Computed values

crystal; symmetry; case; functional; remark; result
bare Al(111); -; "Cl atom (in Cl4W; bonded to W, and to Al of the surface; one of 2 alike) of the adsorbed product of the step WCl5 → WCl4* + Cl*, coverage 0.91 per nm²"; r2SCAN ΔSCF on r2SCAN+rVV10 geometries; "not checked against measurements; the product may have lower forms"; "ΔBE(Cl 2p3/2) vs. Cl bonded to H in HCl(g) (adsorbate-free surface work function Φ added) -4.28 eV; Cl 2p3/2 BE shift, initial-state part (adsorbate-free surface WF added, reference: Cl bonded to H in gas-phase HCl) -0.30 eV; Cl 2p3/2 BE shift due to final-state effects, referenced to Cl bound to H in HCl vapor (WF of the adsorbate-free surface added to the BE) -3.98 eV"
bare β-Ga2O3(010); -; ordered monolayer of the thiol C12H26S (R-SH → RS* + H*, R = dodecyl, H* on a surface anion); rev-vdW-DF2; "this kind of calculation missed its lab check; at one density or more, includes a rearrangement of the surface"; molecular areal density of lowest energy per molecule (candidates 1.46, 2.91 and 4.37) 1.46 molecules/nm²
GaAlSb₂; P4̄m2; substitutional chromium on the gallium site, chemically ordered alloy; DD-RSH-CAM; "spin-orbit coupling matters here, and is left out; may be too deep; less sure for a partly filled d or f shell; this method missed its lab check"; "acceptor ionization energy (0/1-) 0.25 eV; (0/1-) defect level below the bottom of the conduction band 0.91 eV"
α-Al2O3; R-3c; F on O's site next to La on Al's site, charge -1, atom: F with 2 Al at 1.81 to 2.03 Å, 4 O at 2.17 to 2.29 Å and 1 La at 2.33 Å, part of the defect; r2SCAN meta-GGA; -; net Bader charge on F in the ground state -0.92 e
zinc on the silicon site near the interface of a-SiO₂ on a-InGaZnO₄; -; 2.1 Å deep in the a-SiO₂ layer measured from interface 2, bonded to 4 O; r2SCAN meta-GGA; "one site in one model; one charge is only metastable; includes a wider rearrangement of the stack; involves a charge at which the stack's own anions bond to each other; not converged with the cell's size; the same calculation in HSE06 missed its lab check"; E_t − E_v (+1/0), a-InGaZnO₄ -1.57 eV
amorphous In-Ga oxide (In:Ga = 1:5); -; "O atom (of a hydroxyl; neighbours Ga at 2.19 Å (which has 6 O), In at 2.25 Å (5 O), In at 2.31 Å (6 O); H at 0.971 Å; 0.97 Å from the defect) at interstitial H (charge +1; as a hydroxyl; nearest metals Ga at 2.5 Å, In at 2.6 Å, Ga at 2.6 Å, In at 2.6 Å and Ga at 2.7 Å), 1 eV broadening, energy scale calibrated to ZnO's measured peak"; r2SCAN with half a core hole; "such values missed their lab check; a learned potential made the glass"; "rising-edge energy at 0.25 Mb in the O K-edge absorption spectrum 533.59 eV; normalized first moment of the O K-edge XAS spectrum over 528–548 eV 539.80 eV; O K-edge NEXAFS peak position (1st of 4) 536.9 eV; O K-edge XAS peak position (peak 2 of 4) 538.8 eV; hν at O K-edge XAS peak 3 of 4 542.2 eV; O K-edge NEXAFS peak position (4th of 4) 545.9 eV"
amorphous 3:2:1 indium-gallium-zinc oxide; -; "O atom (bonded to 1 Ga and 2 Zn; 3.10 Å from the defect) at an O vacancy (charge +2; the missing O was bonded to 1 Ga and 3 Zn; nearest metals Zn at 2.4 Å, Zn at 2.5 Å, Zn at 2.6 Å, Ga at 2.7 Å and In at 3.1 Å)"; r2SCAN meta-GGA; "such values missed their lab check; a learned potential made the glass"; "C_Q(¹⁷O) 3.99 MHz; quadrupolar asymmetry 0.40"
atomic Cl adsorbed on Al-terminated Al3Ta(110) precovered with 4.3 I per nm²; -; 1.4 nm² cell; rev-vdW-DF2; -; shortest Cl-Al distance (adsorbate Cl, surface Al) 2.36 Å
the first transition state in the aqueous cleavage of the Si-N bond of Si(NHSiH3)2(NH2)-NH2 (a cluster model of silicon nitride) by HF with H3PO4; -; "3 further explicit waters, etchant at 1 mol/L, its parts already together, associative path; at this point: Si-F forms"; B3LYP-D4/C-PCM; -; "internuclear distance of the scissile Si–N bond to the leaving group 1.814 Å; imaginary frequency magnitude 34 cm^-1; internuclear distance of the nascent Si–F bond 2.665 Å; ∠(forming bond, bond to LG) 72 deg"
Zn₄SeS₃; P4̄3m; substitutional germanium on the zinc site, chemically ordered alloy; DD-RSH-CAM; "a charge may not be stable; a further charge may be stable"; lowest value of q among the stable charge states -1 e
AlN; -; carbon–beryllium complex (C_N–Be_Al), charge +1, spin 1/2, about Cs symmetry, nucleus: Al with 3 N at 1.86 to 1.88 Å and 1 C at 1.94 Å, 1.94 Å from the atom with the most spin; HSE06 hybrid DFT; "this charge is never the stable one; the isotropic part lacks core polarization"; "a_iso(²⁷Al) -21.1 MHz; ²⁷Al dipolar hyperfine coupling b (A_∥ = a_iso + 2b) -0.45 MHz"
4H-SiC; P6₃mc; vacancy–magnesium complex (Va_C–Mg_Si), 4H polytype, charge -1, Cs symmetry, local vibrational mode: the highest of 3, mostly of atoms other than the defect's Mg, in a phonon gap; r2SCAN meta-GGA; its lab check passed, but had no case like this; "harmonic wavenumber ν̃ 701 cm^-1; vibrational frequency in the harmonic approximation with magnesium-26 rather than magnesium-24 in the defect center 700 cm^-1"
TaC; Fm3̄m; substitutional antimony on the carbon site, rich limits from the elemental reference phases or the onset of spontaneous vacancy formation, neglecting secondary compound phases; optB86b-vdW on r2SCAN geometries; "not checked against measurements; may not be converged with the cell's size"; "solution energy of Sb under Ta-rich conditions, relative to bulk Sb 7.62 eV; solution energy of Sb under C-rich conditions, relative to bulk Sb 8.22 eV"
gaseous FSO3H; -; name: fluorosulfonic acid; binary-encounter-Bethe (BEB) theory on G0W0 levels//ωB97X-D3(BJ); not checked against measurements; "total electron-impact ionization cross section at 15 eV 0.187 Å²; total electron-impact ionization cross section at 20 eV 1.33 Å²; total electron-impact ionization cross section at 30 eV 3.81 Å²; total electron-impact ionization cross section at 50 eV 6.55 Å²; total electron-impact ionization cross section at 70 eV 7.66 Å²; total electron-impact ionization cross section at 100 eV 8.09 Å²"
amorphous Ga-Zn-O with Ga:Zn = 2:1; -; "Ga atom (bonded to 4 O; 2.47 Å from the defect) at interstitial H (charge -1; as a hydroxyl; nearest metals Ga at 2.5 Å, Zn at 2.5 Å, Zn at 2.5 Å, Ga at 3.0 Å and Ga at 3.0 Å)"; r2SCAN meta-GGA; "not checked against measurements; a learned potential made the glass; metals trap two of the electrons; includes a lasting rearrangement of the glass; without the cell's charged background, about 0.2 eV higher per unit of positive charge; with the core hole its sign may differ"; "Ga 1s XPS binding energy shift (initial-state approximation) referenced to the mean of all Ga sites in the defect-free film 0.03 eV; initial-state ΔBE(Ga 1s) vs. the same atom without the defect 0.21 eV"
reaction MoO₂Br₂* + Si* → MoO₂Br* + SiBr* on Si-terminated Mo₅Si₃(110); -; -; r2SCAN+rVV10//rev-vdW-DF2; the same calculation in rev-vdW-DF2 missed its lab check; E_a relative to separately adsorbed reactants 1.19 eV
Pca21 HfO₂ with Se replacing 1.56% of the anions; -; Hf₃₂O₆₃Se cell at zero stress, most favorable ferroelectric switching path found without constraints in 32 formula units; HSE06 on r2SCAN+rVV10 geometries; not checked against measurements; polarization switching barrier 48.7 meV per formula unit
Si₀.₅Ge₀.₅(100)-(2×1):Cl (one Cl per dimer atom); -; "etch step (*Si)SiCl3 + HCl(g) → *SiH + SiCl4(g) (HCl breaking the last Si-Si back bond; once the site has reacted with 2 HCl), cleaving the 2.38 Å bond of the Si initially bound to Cl (2.04, 2.04, 2.04 Å) and a second Si (2.38 Å), 1.22 nm² slab cell"; r2SCAN+rVV10; "includes the strain of a crowded layer; may include the relief of strain in an etched pit; one random arrangement of the alloy"; change in supercell dipole along the outward surface normal, from the pre-reaction surface to the post-reaction surface free of gaseous products -0.01 e Å
tetragonal SrTiO₃; -; substitutional palladium on the titanium site, μ_tot(q = -1) = 1 μB, μ_tot(q = -2) = 2 μB; HSE06 hybrid DFT; "the carrier changes its orbital on the way; depends on the cell's size; may include a distortion of the host itself; from an extrapolated curve; such barriers missed their lab check, and real ones can be far lower"; classical activation energy for hole capture at charge -2, from the CC diagram 0.25 eV
aqueous cleavage of the Si-As bond of SiH2(OH)-AsH2 (a cluster model of arsenic-doped silicon) by HF2⁻ with NH4⁺; -; 1 M pre-complexed etchant, +3 explicit H2O, associative route; ωB97M-V/SMD//B3LYP-D4; "this method missed its lab check; in ωB97M-V/SMD it lies below a neighboring minimum, so is no barrier from that side"; ΔG‡ of the second TS (Si–As scission with H transfer, 25 °C) measured from the separated reactants 39.3 kJ/mol
hexagonal La₂O₃; P3̄m1; zirconium–yttrium complex (Zr_La–Y_La), charge +1, on the O site with 4 La at 2.37 to 2.45 Å, atom: Y with 7 O at 2.27 to 2.67 Å, part of the defect; r2SCAN meta-GGA; -; net Bader charge on Y in the ground state 2.20 e
conversion of aqueous [Bi(H₃SiO₄)(H₂O)₇]²⁺ to [Bi(H₃SiO₄)(OH)(H₂O)₅]⁺ and H⁺ accompanied by loss of one H₂O; -; ligand, in any protonation state: silicate; ωB97M-V/SMD//B3LYP-D4 with 12 explicit outer waters; "this method missed its lab check; the method's mean absolute error on like measurements is 1.6 log units"; "pK_a at 25 °C 0.2; standard reaction free energy ΔG° at 25 °C 1.4 kJ/mol"
α-quartz SiO₂; -; zirconium–nitrogen complex (Zr_Si–N_O), most favourable atomic arrangement for each defect charge; DD-r2SCAN; "depends on the cell's size; not checked against measurements"; "lowest eigenvalue of the elastic dipole tensor in charge state +1, with the Fermi level at the VBM (positive for lattice expansion) -17.5 eV; middle principal elastic dipole moment at charge +1, Fermi level at VBM (sign convention: positive expands the crystal) 6.1 eV; largest principal elastic dipole component, q = +1, Fermi level referenced to and set at the VBM (positive sign for lattice dilation) 17.0 eV"
NF₃ over W(110) half covered by a (2×1) O adlayer in threefold hollows; -; 0.88 intact molecules per nm²; r2SCAN+rVV10; at best metastable, as a reacted form is lower in r2SCAN+rVV10; "distortion energy of the surface on adsorption 0.03 eV; deformation energy of the adsorbate 0.01 eV; interaction energy between the distorted adsorbate and distorted surface -0.33 eV; adsorption energy contribution from nonlocal vdW correlation -0.24 eV; change in vibrational zero-point energy (ZPE) due to adsorption 0.02 eV; highest harmonic wavenumber of the adsorbate 1016 cm^-1"
H interstitial in amorphous In-Ga-O (In:Ga = 1:1); -; 180-atom model no. 6; r2SCAN + transition-state theory; "a learned potential made the glass; the activation energy is too high, to judge by measurements"; log₁₀(D₀ / cm² s⁻¹) for charge state +1, 100–400 °C -1.4
O vacancy capturing one H in amorphous Sn-Zn-O (Sn:Zn = 1:1); -; site mean; r2SCAN meta-GGA; "a learned potential made the glass; not checked against measurements; the RPA puts such levels lower in energy; some of its traps are shallow in r2SCAN, and may ionise in a larger cell"; "(1+/1-) defect level below the bottom of the conduction band -0.70 eV; (+1/-1) charge transition level below the conduction band minimum, after any downhill hop in each charge state -0.92 eV"
gaseous CoCp(CO)(PH3); -; name: carbonyl(cyclopentadienyl)(phosphine)cobalt; binary-encounter-Bethe (BEB) theory on G0W0 levels//ωB97X-D3(BJ); not checked against measurements; "total electron-impact ionization cross section at 50 eV 22.6 Å²; total electron-impact ionization cross section at 70 eV 24.2 Å²; total electron-impact ionization cross section at 100 eV 24.1 Å²; total electron-impact ionization cross section at 200 eV 20.0 Å²; total electron-impact ionization cross section at 500 eV 12.3 Å²; total electron-impact ionization cross section at 1000 eV 7.62 Å²"
CH₃C(CH₂)CH₃ on Si-terminated tetragonal WSi₂(112) with 14.5 preadsorbed Si atoms/nm²; -; in-plane cell area 1.24 nm²; rev-vdW-DF2; "the surface itself rearranges; an adsorbed state may be short-lived; the search may have missed a lower arrangement of the layer"; "net Bader charge of the adsorbate -1.20 e; change in work function due to adsorption -0.44 eV; highest harmonic vibrational frequency of the adsorbate 2991 cm^-1"
ionizing collision of an electron with a free NbF₄Cl molecule producing NbF₄ + Cl⁺ + 2e; -; -; CCSD(T)//ωB97X-D3(BJ); not checked against measurements; thermodynamic threshold energy at 0 K 16.51 eV
polar orthorhombic (Pca21) Hf₀.₅Zr₀.₅O₂ with La on 3.12% of the cation sites and F on 1.56% of the anion sites; -; zero external stress, single Zr₁₆Hf₁₅LaO₆₃F SQS cell, concerted ferroelectric switching by O migration across the cation layers via Pbcm; DFT (PBEsol); "the same calculation in r2SCAN+rVV10 missed its lab check; real films switch at far lower fields"; "forward intrinsic coercive field (maximum-slope estimate from the switching path) 15.8 MV/cm; intrinsic E_c from the steepest slope of the path (backward) 15.9 MV/cm"
gaseous AlHMe; -; name: hydrido(methyl)aluminium; binary-encounter-Bethe (BEB) theory on G0W0 levels//ωB97X-D3(BJ); this method missed its lab check; maximum total EI cross section 7.55 Å²
reactant complex of the gas-phase oxidative addition Ir(hfac)(CO) + H2O → IrH(hfac)(OH)(CO); -; "singlet; hfac: hexafluoroacetylacetonate"; ωB97X-D3(BJ); -; "O–H separation for the bond that undergoes scission in the reaction 0.97 Å; MBO of the O–H bond that breaks in the reaction 0.95; d(Ir–O) for the bond formed by the reaction 2.12 Å; Mayer bond order of the Ir–O bond formed in the reaction 0.44; d(Ir–H) for the bond formed by the reaction 2.54 Å; Mayer bond order of the Ir–H bond formed in the reaction 0.00"